[r²SCAN] Ho-doped polar orthorhombic ZrO2 (Pca2₁) with Ho on 6.25% of cation sites and charge-compensating vacancies on 1.56% of O sites, cell and ions relaxed to zero stress, single Zr30Ho2O63 SQS cell, single-domain state, 1 along the long axis, 3 along P measured from the fluorite phase (remark: not checked against measurements): elastic constant C11 = 338 GPa, elastic constant C22 = 373 GPa, elastic constant C33 = 372 GPa, elastic constant C23 = 125 GPa, elastic constant C13 = 104 GPa, elastic constant C12 = 135 GPa
[GGA-PBEsol] Zn-doped polar orthorhombic Hf0.5Zr0.5O2 (Pca2₁) with Zn on 3.12% of cation sites and charge-compensating vacancies on 1.56% of O sites, (111) thin film under +2% epitaxial strain, equal biaxial, one Zr16Hf15ZnO63 SQS supercell, single-domain, Cartesian 1 along the longest lattice vector of the polar cell, 3 along +P with fluorite as the zero of polarization (remark: not checked against measurements): elastic constant C11 = 274 GPa, elastic constant C22 = 352 GPa, elastic constant C33 = 357 GPa, elastic constant C23 = 112 GPa, elastic constant C13 = 78 GPa, elastic constant C12 = 99 GPa
[LDA] polar o-phase (Pca21) Hf0.5Zr0.5O2 containing uncompensated O vacancies at a site concentration of 3.12%, (001) thin film under -2% epitaxial strain, equal biaxial, one Hf16Zr16O62 SQS supercell, single-domain, Cartesian 1 along the longest lattice vector of the polar cell, 3 along +P with fluorite as the zero of polarization (remark: not checked against measurements): elastic constant C11 = 455 GPa, elastic constant C22 = 393 GPa, elastic constant C33 = 384 GPa, elastic constant C23 = 147 GPa, elastic constant C13 = 152 GPa, elastic constant C12 = 213 GPa
[r²SCAN] Ba,Mo-codoped polar orthorhombic ZrO2 (Pca2₁) with 3.12% Ba and 3.12% Mo on the cation sites, cell and ions relaxed to zero stress, single Zr30BaMoO64 SQS cell, single-domain state, 1 along the long axis, 3 along P measured from the fluorite phase (remark: not checked against measurements): elastic constant C11 = 212 GPa, elastic constant C22 = 332 GPa, elastic constant C33 = 327 GPa, elastic constant C23 = 110 GPa, elastic constant C13 = 49 GPa, elastic constant C12 = 79 GPa
[LDA] La,W-codoped polar orthorhombic ZrO2 (Pca2₁) with 12.5% La and 6.25% W on the cation sites, cell and ions relaxed to zero stress, single Zr26La4W2O64 SQS cell, single-domain state, 1 along the long axis, 3 along P measured from the fluorite phase (remark: not checked against measurements): elastic constant C11 = 309 GPa, elastic constant C22 = 329 GPa, elastic constant C33 = 339 GPa, elastic constant C23 = 138 GPa, elastic constant C13 = 121 GPa, elastic constant C12 = 127 GPa
[r²SCAN] polar orthorhombic (Pca21) HfO2 with La on 12.5% of the cation sites and compensating vacancies on 3.12% of the O sites, with the dopants filling adjacent cation planes in turn, normal to the polar phase's c axis, stress-free, Hf28La4O62 cell, single domain, axis 1 the long one and 3 along the polarization as counted from fluorite (remark: not checked against measurements; the polar phase is strongly distorted): elastic constant C11 = 352 GPa, elastic constant C22 = 390 GPa, elastic constant C33 = 354 GPa, elastic constant C23 = 128 GPa, elastic constant C13 = 110 GPa, elastic constant C12 = 139 GPa